Formula; Space group; Case; Method; Remark; Magnetic moment [μB/atom]
Ni₃Pd₃FeMn; P4̄m2; -2% biaxial strain in the (001) plane; GGA-PBEsol; -; 1.19
D022 VPd3; I4/mmm; -; GGA-PBE; not the ground state; 0.15
SnEuN₂; P3m1; -0.8% biaxial strain in the (0001) plane; r2SCAN meta-GGA; -; 1.66
MoNiPb₂O₆; Fm3̄m; -; PBE+U; -; 0.20
CoNiSr₂O₆; P4/mmm; -; WC; -; 0.37
fresnoite-type V₃K₂O₈; -; -; r2SCAN meta-GGA; -; 0.08
CuCo₄Ta₂Ti₃; P4mm; on the lattice of Ti3Ta2Ru4Cu; RPBE; -; 0.45
SnBi₂NiO₆; R3; -; r2SCAN meta-GGA; -; 0.20
Mn3Co3Sn2; Amm2; -1% biaxial strain in the (001) plane; GGA-PBE; -; 1.38
IrTiBr₆; C2; -; r2SCAN meta-GGA; -; 0.12
NiCdSe₂; R3m; -0.8% biaxial strain in the (0001) plane; r2SCAN meta-GGA; -; 0.40
TaTiO₄; P4̄2₁m; -; AM05; -; 0.14